First-principles data

Calculations on Mg on Zn's site next to interstitial F in InGaZnO4 (P2/m) (with its cations ordered, in its lowest form at each charge) with DFT-r2SCAN (remark: not checked against measurements) yield a relaxation volume (charge -1, Fermi level at the valence band top) of 5.5 Å³, a relaxation volume (charge -1, Fermi level at the conduction band bottom) of 2.3 Å³, a slope of the formation energy with tensile biaxial strain in the (001) plane (charge -1, Fermi level at the valence band top) of -211 meV/% and a slope of the formation energy with tensile strain under uniaxial stress along [100] (charge -1, Fermi level at the valence band top) of -50 meV/%.
Calculations on P on Si's site next to a vacancy of N in β-Si3N4 (P63/m) (in its lowest form at each charge) with DD-r2SCAN (remark: not checked against measurements) yield a relaxation volume (charge 0) of -3.7 Å³, a slope of the formation energy with tensile biaxial strain in the (001) plane (charge 0) of 236 meV/%, a slope of the formation energy with tensile strain under uniaxial stress along [100] (charge 0, minimum over orientations) of 30 meV/% and a slope of the formation energy with tensile strain under uniaxial stress along [100] (charge 0, maximum over orientations) of 101 meV/%.
Calculations on the point defect Cr_i in silicon (Si) (in the lowest form on its migration path) with DFT-HSE06 (remark: the same calculation in r2SCAN missed its lab check) yield a relaxation volume (charge +1, Fermi level at the valence band top) of 8.9 Å³ and a relaxation volume (charge +1, Fermi level at the conduction band bottom) of 6.0 Å³.
Calculations on the point defect P_N in gallium nitride (GaN) (in its lowest form at each charge) with DD-r2SCAN (remark: not checked against measurements) yield a relaxation volume (charge +1, Fermi level at the valence band top) of 14.3 Å³, a relaxation volume (charge +1, Fermi level at the conduction band bottom) of 20.4 Å³, a slope of the formation energy with tensile biaxial strain in the (001) plane (charge +1, Fermi level at the valence band top) of -263 meV/%, a slope of the formation energy with tensile strain under uniaxial stress along [100] (charge +1, Fermi level at the valence band top, minimum over orientations) of -112 meV/% and a slope of the formation energy with tensile strain under uniaxial stress along [100] (charge +1, Fermi level at the valence band top, maximum over orientations) of -41 meV/%.
Calculations on F on O's site next to Ti on Hf's site in monoclinic HfO2 (P21/c) (in its lowest form at each charge) with DFT-HSE06 (remark: not checked against measurements) yield a relaxation volume (charge 0) of -1.9 Å³.
Calculations on the point defect Mg_Si in 3C-silicon carbide (F-43m) (in its lowest form at each charge) with DD-r2SCAN (remark: not checked against measurements) yield a relaxation volume (charge 0) of 7.5 Å³, a slope of the formation energy with tensile biaxial strain in the (001) plane (charge 0, minimum over orientations) of -178 meV/%, a slope of the formation energy with tensile biaxial strain in the (001) plane (charge 0, maximum over orientations) of -134 meV/%, a slope of the formation energy with tensile strain under uniaxial stress along [110] (charge 0, minimum over orientations) of -124 meV/% and a slope of the formation energy with tensile strain under uniaxial stress along [110] (charge 0, maximum over orientations) of -65 meV/%.
With DFT-r2SCAN, we obtain for N substituting for W in an off-center position in pentatungsten trisilicide (W5Si3) (I4/mcm) (the 16k W site) (remark: another form has nearly the same energy) a relaxation volume (192-site supercell) of 0.1 Å³, a distance from the defect atom to the nearest Si atom of 1.84 Å, a displacement of the N defect atom from the center of its site of 1.39 Å and a Bader charge of the N defect atom of -1.67 e.
Calculations on the point defect Re_Co in B20 cobalt monosilicide with DFT-PBEsol (remark: not checked against measurements) yield a relaxation volume of 8.3 Å³, a local moment on the solute of 0.0 μB, a change in the total moment from the defect of 0.0 μB, a slope of the formation energy with tensile biaxial strain in the (001) plane of -152 meV/% and a slope of the formation energy with tensile strain under uniaxial stress along [100] of -55 meV/%.
With DFT-r2SCAN, we obtain for Y on Ge's site in diamond-cubic Ge (Fd-3m) (in its lowest form at each charge) a relaxation volume (charge -1, Fermi level at the valence band top) of 11.5 Å³, a relaxation volume (charge -1, Fermi level at the conduction band bottom) of 4.0 Å³, a slope of the formation energy with tensile biaxial strain in the (001) plane (charge -1, Fermi level at the valence band top) of -67 meV/%, a slope of the formation energy with tensile strain under uniaxial stress along [110] (charge -1, Fermi level at the valence band top, minimum over orientations) of -58 meV/% and a slope of the formation energy with tensile strain under uniaxial stress along [110] (charge -1, Fermi level at the valence band top, maximum over orientations) of -8 meV/%.
Calculations on the point defect Ti_Al in aluminum nitride (AlN) (in its lowest form at each charge) with DFT-HSE06 (remark: not checked against measurements) yield a relaxation volume (charge +1, Fermi level at the valence band top) of 2.7 Å³, a relaxation volume (charge +1, Fermi level at the conduction band bottom) of 9.7 Å³, a slope of the formation energy with tensile biaxial strain in the (001) plane (charge +1, Fermi level at the valence band top) of 16 meV/% and a slope of the formation energy with tensile strain under uniaxial stress along [100] (charge +1, Fermi level at the valence band top) of 6 meV/%.
Calculations on Ag on Mg's site in MgO (Fm-3m) (in its lowest form at each charge) with DFT-r2SCAN (remark: not checked against measurements) yield a relaxation volume (charge -1, Fermi level at the valence band top) of 11.9 Å³, a relaxation volume (charge -1, Fermi level at the conduction band bottom) of 2.1 Å³, a slope of the formation energy with tensile biaxial strain in the (001) plane (charge -1, Fermi level at the valence band top) of -172 meV/% and a slope of the formation energy with tensile strain under uniaxial stress along [110] (charge -1, Fermi level at the valence band top) of -82 meV/%.
With r2SCAN (VASP), we obtain for Ir substituting for Ag at an intrinsic stacking fault (ISF) on (111) in silver (Ag) (Fm-3m) a relaxation volume (far from the fault) of -4.8 Å³.
With DFT-HSE06, we obtain for the H_i–Mg_Al complex in θ-alumina (C2/m) (in its lowest form at each charge) (remark: not checked against measurements) a relaxation volume (charge 0) of 6.8 Å³, a slope of the formation energy with tensile biaxial strain in the (001) plane (charge 0) of -166 meV/% and a slope of the formation energy with tensile strain under uniaxial stress along [100] (charge 0) of -63 meV/%.
Calculations on the C_O–B_Si complex in alpha-quartz silica (in its lowest form at each charge) with DFT-HSE06 (remark: not checked against measurements) yield a relaxation volume (charge 0) of -18.7 Å³.
With DD-r2SCAN, we obtain for the point defect Mn_i in zinc-blende Si0.5Ge0.5 (F-43m) (an ordered alloy, in its lowest form at each charge) (remark: not checked against measurements) a relaxation volume (charge +2, Fermi level at the valence band top) of 13.0 Å³, a relaxation volume (charge +2, Fermi level at the conduction band bottom) of 7.7 Å³, a slope of the formation energy with tensile biaxial strain in the (001) plane (charge +2, Fermi level at the valence band top) of -91 meV/% and a slope of the formation energy with tensile strain under uniaxial stress along [110] (charge +2, Fermi level at the valence band top) of -44 meV/%.